Within rev-vdW-DF2, the reaction Al(CH2CHCH2)I2* → AlI2* + CH2CHCH2* on Al/Ir-terminated IrAl(110) (remark: this method missed its lab check) is found to have an activation energy (Ea) relative to the adsorbed reactant state of 1.00 eV and an apparent activation energy relative to the gas-phase reactant of -2.72 eV.
Within RPBE//rev-vdW-DF2, CH3CCH* → CH3C* + CH* on Al/Ni-terminated NiAl(110) is found to have an activation energy (Ea) relative to the adsorbed reactant state of 1.61 eV and an apparent activation energy relative to the gas-phase reactant of 0.47 eV.
the reaction SiN(C(CH3)(NCH3))(CH3)* → Me-amd* + Si* on Si-terminated IrSi(011) (axes b < a < c) (Me-amd: N,N'-dimethylacetamidinate) was studied in rev-vdW-DF2 (remark: this method missed its lab check), where its activation energy (Ea) relative to the adsorbed reactant state equals 0.96 eV.
Within r2SCAN+rVV10//rev-vdW-DF2, the elementary step MoO(CH3)Cl* + * → MoOCl* + CH3* on Mo(110) (remark: the same calculation in rev-vdW-DF2 missed its lab check; an earlier saddle may be higher) is found to have an activation energy (Ea) relative to the adsorbed reactant state of 0.14 eV.
Within RPBE//rev-vdW-DF2, the reaction cyclo[CH2CHCHCHCHCH]* → C6H6* + H* on Mo/N-terminated β-Mo2N(001) is found to have an activation energy (Ea) relative to the adsorbed reactant state of 0.29 eV.
the reaction Mo(CO)4* → Mo(CO)3* + CO* on Si-terminated Mo5Si3(110) was studied in r2SCAN+rVV10//rev-vdW-DF2 (remark: the same calculation in rev-vdW-DF2 missed its lab check), where its activation energy (Ea) relative to the adsorbed reactant state equals 0.09 eV.
Within rev-vdW-DF2, the reaction SiH2CH3* → CH3* + SiH2* on Si-terminated HfSi(210) (axes b < c < a) (remark: this method missed its lab check; the barrier may be far too high, as the path may not begin at the reactant's lowest pose) is found to have an activation energy (Ea) relative to the adsorbed reactant state of 1.22 eV.
the reaction Ir(MeCp)(chd)* → Ir(cyclo[C(CH2)CHCHCHCH])(chd)* + H* on Ir(111) precovered with 3.7 NH per nm² (1.61 nm² cell, chd: 1,3-cyclohexadiene) was studied in optB88-vdW//rev-vdW-DF2 (remark: the same calculation in rev-vdW-DF2 missed its lab check on clean surfaces' barriers; the search may have missed a lower arrangement of the layer), where its activation energy (Ea) relative to the adsorbed reactant state equals 1.28 eV.
Within optB88-vdW//rev-vdW-DF2, the reaction Rh(EtCp)(chd)* → Rh(chd)* + (EtCp)* on Rh(211) (chd: 1,3-cyclohexadiene) (remark: the same calculation in rev-vdW-DF2 missed its lab check; DFT didn't follow the whole path; the saddle is mainly another motion than the bond's breaking) is found to have an activation energy (Ea) relative to the adsorbed reactant state of 0.09 eV and an apparent activation energy relative to the gas-phase reactant of -3.47 eV.
Within rev-vdW-DF2, the reaction chain-C6* → 2 CCC* on Al-terminated γ-TiAl(110) (chain-C6: a chain of bare carbon atoms) (remark: this method missed its lab check) is found to have an activation energy (Ea) relative to the adsorbed reactant state of 1.38 eV.
SiN* → N* + Si* on Al-terminated θ-CuAl2(001) was studied in optB88-vdW//rev-vdW-DF2 (remark: the same calculation in rev-vdW-DF2 missed its lab check; the saddle has no imaginary mode on a rigid slab), where its activation energy (Ea) relative to the adsorbed reactant state equals 0.47 eV.
the reaction Co(cyclo[C(CHCH3)CHCHCHCH])(EtCp)* → Co(EtCp)* + cyclo[C(CHCH3)CHCHCHCH]* on Co(0001) was studied in RPBE//rev-vdW-DF2, where its activation energy (Ea) relative to the adsorbed reactant state equals 0.81 eV.